Calculations on the reaction Ge2H6(g) → GeH3* + GeH3* (dissociative adsorption) at the two atoms of one dimer (bare Si and bare Si) on otherwise Cl-passivated Si(001)-2×1 surface (surface cell area 2.36 nm²) with transition-state theory on RPBE//r2SCAN+rVV10 (remark: r2SCAN+rVV10 missed its lab check on barriers; a lower path may exist) yield a log10 of the gas-surface reaction rate in s⁻¹ per free site at a reactant gas pressure of 1 Torr and 400 °C of -7.3, a log10 of the gas-surface reaction rate in s⁻¹ per free site at a reactant gas pressure of 1 Torr and 600 °C of -5.2, a log10 of the gas-surface reaction rate in s⁻¹ per free site at a reactant gas pressure of 1 Torr and 800 °C of -3.8 and a log10 of the gas-surface reaction rate in s⁻¹ per free site at a reactant gas pressure of 1 Torr and 1000 °C of -2.8. With transition-state theory on ωB97M-V//r2SCAN+rVV10, we obtain for the reaction Ge2H6(g) + H* → GeH3* + GeH4(g) (exchange with a surface group; the molecule's Ge atom gives one of its own H atoms to the leaving group, and takes the surface's) at a surface Ge atom next to Ge on H-covered Si(001)-2×1 (2.36 nm² cell) (remark: not checked against measurements) a log10 of the gas-surface reaction rate in s⁻¹ per free site at a reactant gas pressure of 1 Torr and 400 °C of -7.0, a log10 of the gas-surface reaction rate in s⁻¹ per free site at a reactant gas pressure of 1 Torr and 600 °C of -4.6, a log10 of the gas-surface reaction rate in s⁻¹ per free site at a reactant gas pressure of 1 Torr and 800 °C of -3.0, a log10 of the gas-surface reaction rate in s⁻¹ per free site at a reactant gas pressure of 1 Torr and 1000 °C of -1.9, a log10 k (s⁻¹) for barrier crossing from the adsorbed state, 400 °C of 0.6 and a log10 k (s⁻¹) for barrier crossing from the adsorbed state, 600 °C of 3.7. With transition-state theory on HSE06-D3(BJ)//r2SCAN+rVV10, we obtain for the etch step (*O)3Si(SH) + H2O(g) → (*O)3Si(OH) + H2S(g) (H2O replacing SH) on low-cristobalite SiO2(101) carrying 4.9 single silanol (≡Si–OH) sites per nm² (1.63 nm² supercell) (remark: r2SCAN+rVV10 missed its lab check on barriers; a higher saddle may lie on the way) a log₁₀[r(1 Torr, 250 °C)/s⁻¹] for reaction from the gas phase (r per free site) of -4.7, a log₁₀[r(1 Torr, 600 °C)/s⁻¹] for reaction from the gas phase (r per free site) of -2.0, a log₁₀ of the surface reaction rate constant k (s⁻¹) from the adsorbed state at 25 °C of -10.2, a log₁₀ of the surface reaction rate constant k (s⁻¹) from the adsorbed state at 250 °C of -0.5 and a log₁₀ of the surface reaction rate constant k (s⁻¹) from the adsorbed state at 600 °C of 4.7. With transition-state theory on rev-vdW-DF2//r2SCAN+rVV10, we obtain for the reaction PH3(g) → PH2* + H* (dissociative adsorption; PH2 goes to the Si atom and H to the C atom) at the two atoms of one dimer (bare Si and bare C) on clean Si(001)-2×1 (2.36 nm² cell) (remark: r2SCAN+rVV10 missed its lab check on barriers) a log10 of the gas-surface reaction rate in s⁻¹ per free site at a reactant gas pressure of 1 Torr and 400 °C of 3.4, a log10 of the gas-surface reaction rate in s⁻¹ per free site at a reactant gas pressure of 1 Torr and 600 °C of 3.2, a log10 of the gas-surface reaction rate in s⁻¹ per free site at a reactant gas pressure of 1 Torr and 800 °C of 3.2 and a log10 of the gas-surface reaction rate in s⁻¹ per free site at a reactant gas pressure of 1 Torr and 1000 °C of 3.2. Calculations on the ligand transfer F* + HCl → Cl* + HF, which hands Cl to a top Si atom (originally bonded to 3 N and 1 F) on (0001) face of beta-Si3N4 bearing 6.0 fluorine atoms and 6.0 NH per square nanometer (surface unit cell of 1.50 nm²) with transition-state theory on r2SCAN+rVV10 (remark: this method missed its lab check on barriers) yield a log10 of the rate of passing over the activation barrier in s⁻¹ per available site, gas reactant at 1 Torr, 150 °C of -20.2, a log10 of the rate of passing over the activation barrier in s⁻¹ per available site, gas reactant at 1 Torr, 250 °C of -15.9, a log10 of the rate of passing over the activation barrier in s⁻¹ per available site, gas reactant at 1 Torr, 350 °C of -12.9, a log10 k (k in s⁻¹) at 150 °C, starting from the adsorbed state of -13.6, a log10 k (k in s⁻¹) at 250 °C, starting from the adsorbed state of -8.9 and a log10 k (k in s⁻¹) at 350 °C, starting from the adsorbed state of -5.6. With transition-state theory on r2SCAN+rVV10, we obtain for the reaction In(CH3)3(g) + H* → In(CH3)2* + CH4(g) (exchange with a surface group; the molecule's C atom bonds to the surface group's H atom, and the rest of the molecule stays on the surface) at a surface N adatom on H-covered InN(0001)-(2×2) surface with N adatoms (surface cell area 1.30 nm²) (remark: not checked against measurements) a log10 of the gas-surface reaction rate in s⁻¹ per free site at a reactant gas pressure of 1 Torr and 400 °C of -2.0, a log10 of the gas-surface reaction rate in s⁻¹ per free site at a reactant gas pressure of 1 Torr and 550 °C of -1.5, a log10 of the gas-surface reaction rate in s⁻¹ per free site at a reactant gas pressure of 1 Torr and 700 °C of -1.1, a log10 k (s⁻¹) for barrier crossing from the adsorbed state, 400 °C of 4.4, a log10 k (s⁻¹) for barrier crossing from the adsorbed state, 550 °C of 5.9 and a log10 k (s⁻¹) for barrier crossing from the adsorbed state, 700 °C of 7.0. With transition-state theory on rev-vdW-DF2//r2SCAN+rVV10, we obtain for the etch step CHF3(g) → CHF2 (on 1 Ge) + F (on 1 Ge) (CHF3 breaking its C-F bond) on clean p(2×2)-reconstructed Ge(100) surface with buckled dimers (surface unit cell of 1.28 nm²) (remark: not checked against measurements) a log10 of the rate of passing over the activation barrier in s⁻¹ per available site, gas reactant at 1 Torr, 25 °C of -12.7, a log10 of the rate of passing over the activation barrier in s⁻¹ per available site, gas reactant at 1 Torr, 250 °C of -6.4, a log10 of the rate of passing over the activation barrier in s⁻¹ per available site, gas reactant at 1 Torr, 600 °C of -2.9, a log10 k (k in s⁻¹) at 25 °C, starting from the adsorbed state of -4.9 and a log10 k (k in s⁻¹) at 250 °C, starting from the adsorbed state of 2.2. Calculations on the ligand transfer F* + Al(CH3)3 → CH3* + AlF(CH3)2, which hands CH3 to a top Hf atom (originally bonded to 5 F and 1 O) on amorphous HfO2 surface with an F coverage of 6.7 nm⁻² (surface unit cell of 1.19 nm²) with transition-state theory on ωB97M-V//r2SCAN+rVV10 (remark: r2SCAN+rVV10 missed its lab check on barriers; a higher saddle may lie on the way; a lower path may exist; one patch of a glass that a learned potential made; the products lie above the transition state; the surface is metastable, as it has a lower form) yield a log10 of the rate of passing over the activation barrier in s⁻¹ per available site, gas reactant at 1 Torr, 250 °C of 4.5, a log10 of the rate of passing over the activation barrier in s⁻¹ per available site, gas reactant at 1 Torr, 350 °C of 3.5, a log10 k (k in s⁻¹) at 150 °C, starting from the adsorbed state of 6.1, a log10 k (k in s⁻¹) at 250 °C, starting from the adsorbed state of 7.2 and a log10 k (k in s⁻¹) at 350 °C, starting from the adsorbed state of 7.9.